{"formula": "orthorhombic LaMgZn5", "sg": "Pnma", "xc": "DFT (r2SCAN)", "size of the Mg NMR quadrupolar coupling CQ [MHz]": 1.05, "maximum magnesium nuclear quadrupole resonance (NQR) frequency [MHz]": 0.298}
{"formula": "monoclinic Ca2CoIrO6", "sg": "P21/c", "xc": "r2SCAN+U", "size of the Co NMR quadrupolar coupling CQ [MHz]": 93.5, "maximum cobalt nuclear quadrupole resonance (NQR) frequency [MHz]": 19.6}
{"formula": "triclinic NiO12S2", "sg": "P-1", "xc": "r2SCAN+rVV10", "size of the S NMR quadrupolar coupling CQ [MHz]": 7.89, "maximum sulfur nuclear quadrupole resonance (NQR) frequency [MHz]": 3.96}
{"formula": "orthorhombic CoN4Nb2Sr", "sg": "Cmcm", "xc": "DFT (r2SCAN)", "size of the Co NMR quadrupolar coupling CQ [MHz]": 34.1, "maximum cobalt nuclear quadrupole resonance (NQR) frequency [MHz]": 6.98, "electric field gradient Vzz at Nb [×10²¹ V/m²]": -4.87, "Nb-site field-gradient asymmetry parameter": 0.54, "size of the Nb NMR quadrupolar coupling CQ [MHz]": 37.7, "maximum niobium nuclear quadrupole resonance (NQR) frequency [MHz]": 6.13}
{"formula": "monoclinic CsV(C2O4)2·6H2O", "sg": "C2/m", "xc": "r2SCAN+U+rVV10", "size of the V NMR quadrupolar coupling CQ [MHz]": 10.5, "maximum vanadium nuclear quadrupole resonance (NQR) frequency [MHz]": 2.11, "electric field gradient Vzz at C [×10²¹ V/m²]": 3.73, "C-site field-gradient asymmetry parameter": 0.49}
{"formula": "C11H7ClFN3O", "sg": "Cc", "xc": "r2SCAN+rVV10", "size of the Cl NMR quadrupolar coupling CQ [MHz]": 68.8, "maximum chlorine nuclear quadrupole resonance (NQR) frequency [MHz]": 34.4, "electric field gradient Vzz at F [×10²¹ V/m²]": 27.5, "F-site field-gradient asymmetry parameter": 0.16}
{"formula": "Cd2SeS", "sg": "P-4m2", "xc": "r2SCAN+rVV10", "size of the S NMR quadrupolar coupling CQ [MHz]": 2.32, "maximum sulfur nuclear quadrupole resonance (NQR) frequency [MHz]": 1.16}
{"formula": "tetragonal CrO6TiW", "sg": "P42nm", "xc": "r2SCAN+U", "size of the Ti NMR quadrupolar coupling CQ [MHz]": 14.3, "maximum titanium nuclear quadrupole resonance (NQR) frequency [MHz]": 2.98, "electric field gradient Vzz at W [×10²¹ V/m²]": -13.0, "W-site field-gradient asymmetry parameter": 0.49}
{"formula": "PbInI2Cl", "sg": "Cmcm", "xc": "r2SCAN+rVV10", "size of the Cl NMR quadrupolar coupling CQ [MHz]": 8.99, "maximum chlorine nuclear quadrupole resonance (NQR) frequency [MHz]": 4.64}
{"formula": "rhombohedral CHf2In2", "sg": "R-3m", "xc": "DFT (r2SCAN)", "size of the In NMR quadrupolar coupling CQ [MHz]": 428, "maximum indium nuclear quadrupole resonance (NQR) frequency [MHz]": 71.3, "electric field gradient Vzz at C [×10²¹ V/m²]": 0.19, "C-site field-gradient asymmetry parameter": 0.00}
{"formula": "monoclinic Br3KTc", "sg": "C2/m", "xc": "r2SCAN+rVV10", "size of the Tc NMR quadrupolar coupling CQ [MHz]": 112, "maximum technetium nuclear quadrupole resonance (NQR) frequency [MHz]": 18.7}
{"formula": "monoclinic Ag2HgSSnTe3", "sg": "Cm", "xc": "r2SCAN+rVV10", "size of the S NMR quadrupolar coupling CQ [MHz]": 17.7, "maximum sulfur nuclear quadrupole resonance (NQR) frequency [MHz]": 8.97}
{"formula": "tetragonal Au4Ga4La", "sg": "P42/nmc", "xc": "DFT (r2SCAN)", "size of the Ga NMR quadrupolar coupling CQ [MHz]": 9.40, "maximum gallium nuclear quadrupole resonance (NQR) frequency [MHz]": 4.78}
{"formula": "tetragonal Pt2RuTa", "sg": "I4/mmm", "xc": "DFT (r2SCAN)", "size of the Ru NMR quadrupolar coupling CQ [MHz]": 102, "maximum ruthenium nuclear quadrupole resonance (NQR) frequency [MHz]": 30.6}
{"formula": "trigonal MgSr2Zn6", "sg": "P-3m1", "xc": "DFT (r2SCAN)", "size of the Mg NMR quadrupolar coupling CQ [MHz]": 0.954, "maximum magnesium nuclear quadrupole resonance (NQR) frequency [MHz]": 0.286, "electric field gradient Vzz at Zn [×10²¹ V/m²]": -1.81, "Zn-site field-gradient asymmetry parameter": 0.66, "size of the Zn NMR quadrupolar coupling CQ [MHz]": 5.34, "maximum zinc nuclear quadrupole resonance (NQR) frequency [MHz]": 1.50}
{"formula": "Sc2InS", "sg": "R3m", "xc": "DFT (r2SCAN)", "size of the S NMR quadrupolar coupling CQ [MHz]": 0.881, "maximum sulfur nuclear quadrupole resonance (NQR) frequency [MHz]": 0.441}
{"formula": "rhombohedral Cl6In2LaRb", "sg": "R3", "xc": "r2SCAN+rVV10", "size of the La NMR quadrupolar coupling CQ [MHz]": 20.5, "maximum lanthanum nuclear quadrupole resonance (NQR) frequency [MHz]": 4.39}
{"formula": "orthorhombic NbPt3Ta2", "sg": "Pmma", "xc": "DFT (r2SCAN)", "size of the Nb NMR quadrupolar coupling CQ [MHz]": 23.1, "maximum niobium nuclear quadrupole resonance (NQR) frequency [MHz]": 3.77}
{"formula": "HfTi2Si", "sg": "Cmcm", "xc": "DFT (r2SCAN)", "size of the Ti NMR quadrupolar coupling CQ [MHz]": 8.57, "maximum titanium nuclear quadrupole resonance (NQR) frequency [MHz]": 1.81, "electric field gradient Vzz at Si [×10²¹ V/m²]": -0.73, "Si-site field-gradient asymmetry parameter": 0.32}
{"formula": "orthorhombic Ba4BiO8Sb", "sg": "Cmmm", "xc": "DFT (r2SCAN)", "size of the Sb NMR quadrupolar coupling CQ [MHz]": 9.62, "maximum antimony nuclear quadrupole resonance (NQR) frequency [MHz]": 2.73}
{"formula": "orthorhombic BaMgS3Sr", "sg": "Pnma", "xc": "r2SCAN+rVV10", "size of the Sr NMR quadrupolar coupling CQ [MHz]": 22.6, "maximum strontium nuclear quadrupole resonance (NQR) frequency [MHz]": 3.47, "electric field gradient Vzz at Mg [×10²¹ V/m²]": 0.47, "Mg-site field-gradient asymmetry parameter": 0.09, "size of the Mg NMR quadrupolar coupling CQ [MHz]": 2.26, "maximum magnesium nuclear quadrupole resonance (NQR) frequency [MHz]": 0.677}
{"formula": "hexagonal Ba3O3S4V2", "sg": "P63", "xc": "DFT (r2SCAN)", "size of the O NMR quadrupolar coupling CQ [MHz]": 0.937, "maximum oxygen nuclear quadrupole resonance (NQR) frequency [MHz]": 0.263}
{"formula": "monoclinic C8H12HgN2S2", "sg": "C2/c", "xc": "r2SCAN+rVV10", "size of the S NMR quadrupolar coupling CQ [MHz]": 34.7, "maximum sulfur nuclear quadrupole resonance (NQR) frequency [MHz]": 18.6}
{"formula": "tetragonal Hf2InPd2Sb", "sg": "I-42d", "xc": "DFT (r2SCAN)", "size of the In NMR quadrupolar coupling CQ [MHz]": 22.3, "maximum indium nuclear quadrupole resonance (NQR) frequency [MHz]": 3.72, "electric field gradient Vzz at Sb [×10²¹ V/m²]": 2.48, "Sb-site field-gradient asymmetry parameter": 0.00, "size of the Sb NMR quadrupolar coupling CQ [MHz]": 32.6, "maximum antimony nuclear quadrupole resonance (NQR) frequency [MHz]": 9.78}